Computed values

Co3Ir (Pmmm) was studied in r²SCAN, where its interband ε2 (3 eV) equals 19 and its interband ε2 (5 eV) equals 6.0.
Within r²SCAN, Ir3 Si1 Y2 (P63/mmc, hexagonal) is found to have an interband ε2 (3 eV) of 19 and an interband ε2 (5 eV) of 8.2.
Within r²SCAN, MgZn2-type KPb2 is found to have an interband ε2 (0.5 eV) of 52, an interband ε2 (0.75 eV) of 52, an interband ε2 (1 eV) of 43, an interband ε2 (1.25 eV) of 29, an interband ε2 (1.5 eV) of 22 and an interband ε2 (2 eV) of 13.
Mn3 Mo1 N1 (Pm-3m, cubic) was studied in r²SCAN, where its interband ε2 (3 eV) equals 17 and its interband ε2 (5 eV) equals 8.4.
Within r²SCAN, HfIrPt2 (P4/mmm) is found to have an interband ε2 (3 eV) of 33 and an interband ε2 (5 eV) of 13.
Y2Pt4GaSn3 (P-4m2) was studied in r²SCAN, where its interband ε2 (0.5 eV) equals 61, its interband ε2 (0.75 eV) equals 36, its interband ε2 (1 eV) equals 27, its interband ε2 (1.25 eV) equals 21, its interband ε2 (1.5 eV) equals 15 and its interband ε2 (2 eV) equals 9.6.
Within r²SCAN, TiAl3C3 (P63/mmc) is found to have an interband ε2 (0.5 eV) of 0.13, an interband ε2 (0.75 eV) of 0.62, an interband ε2 (1 eV) of 1.3, an interband ε2 (1.25 eV) of 2.3, an interband ε2 (1.5 eV) of 3.4 and an interband ε2 (2 eV) of 6.1.
Within r²SCAN, Au1 Ge1 N2 Ti4 (P-6m2, hexagonal) is found to have an interband ε2 (0.5 eV) of 67, an interband ε2 (0.75 eV) of 49, an interband ε2 (1 eV) of 59, an interband ε2 (1.25 eV) of 36, an interband ε2 (1.5 eV) of 28 and an interband ε2 (2 eV) of 19.
Within r²SCAN, Pt3Zn2Al (P-3m1) is found to have an interband ε2 (3 eV) of 8.4 and an interband ε2 (5 eV) of 5.5.
La1 Ni4 Sn2 (I4/mcm, tetragonal) was studied in r²SCAN, where its interband ε2 (3 eV) equals 12 and its interband ε2 (5 eV) equals 8.5.
Ba1 Cu1 Ge2 Mg1 (I-4m2, tetragonal) was studied in r²SCAN, where its interband ε2 (3 eV) equals 11 and its interband ε2 (5 eV) equals 8.4.
Within r²SCAN, Sc1 Zr4 (I4/m, tetragonal) is found to have an interband ε2 (0.5 eV) of 81, an interband ε2 (0.75 eV) of 46, an interband ε2 (1 eV) of 40, an interband ε2 (1.25 eV) of 30, an interband ε2 (1.5 eV) of 24 and an interband ε2 (2 eV) of 17.